- amorphous InGaZnO4 (cooled at 3 K/ps), O atom (bonded to 3 In and 1 Ga; 3.52 Å from the defect) at interstitial H (charge -1; as H on metal; nearest metals Ga at 1.6 Å, Zn at 2.0 Å, Zn at 2.4 Å, Ga at 3.1 Å and Zn at 3.1 Å): HSE06 on r2SCAN geometries (remark: such values missed their lab check; a learned potential made the glass; usually not the lowest form at this charge) quadrupole coupling C_Q of ¹⁷O 3.23 MHz